Relaxed structures from a DFT study of the aqueous cleavage of the Ge-Si bond of GeH2(SiH3)-SiH3 (a cluster model of SiGe) by HF2⁻; 4 further explicit waters

They can include metastable forms and fragments. Learned potentials proposed many of the starting structures.

The reactants' complex (2 F, 1 Ge, 17 H, 4 O and 2 Si atoms, charge -1, singlet), relaxed in B3LYP-D4 in a continuum of water:
26
pbc="F F F"
Si -1.679 -0.884 3.163
Ge 0.489 -0.813 2.16
Si 0.817 -2.631 0.643
F 0.674 3.039 -1.042
F -1.272 2.387 -0.016
O 0.443 -0.46 -2.537
O -1.863 -0.051 -1.03
O 0.172 2.165 -3.608
O 2.334 0.926 -1.002
H -2.723 -0.834 2.105
H -1.852 -2.145 3.932
H -1.884 0.264 4.084
H 1.567 -0.882 3.265
H 0.665 0.536 1.432
H 0.942 -3.896 1.416
H -0.339 -2.761 -0.278
H 2.054 -2.447 -0.159
H -0.349 2.705 -0.491
H -0.369 -0.39 -1.984
H 1.154 -0.086 -1.968
H -1.682 0.812 -0.593
H -2.004 -0.679 -0.305
H 0.348 2.59 -2.743
H 0.233 1.209 -3.393
H 1.769 1.734 -0.959
H 2.354 0.593 -0.092

The products' complex (2 F, 1 Ge, 17 H, 4 O and 2 Si atoms, charge -1, singlet), relaxed in B3LYP-D4 in a continuum of water:
26
pbc="F F F"
Si -0.119 0.995 -1.105
Ge 0.463 -0.639 0.533
Si 1.912 2.835 2.215
F 2.349 -0.742 0.038
F -1.589 -0.609 1.02
O -0.588 -2.481 -2.756
O -2.602 -2.141 -0.883
O -2.433 1.532 2.34
O 2.18 -2.078 -2.354
H -0.603 2.218 -0.415
H 1.042 1.361 -1.957
H -1.21 0.489 -1.975
H 0.282 -2.145 0.318
H 0.77 -0.19 1.97
H 2.587 1.903 3.15
H 2.155 2.402 0.819
H 2.453 4.204 2.406
H 0.454 2.842 2.484
H -0.85 -1.888 -3.476
H -1.281 -2.351 -2.064
H -2.843 -2.989 -0.482
H -2.279 -1.582 -0.132
H -2.112 0.739 1.846
H 1.207 -2.193 -2.424
H 2.316 -1.605 -1.506
H -1.66 2.114 2.39
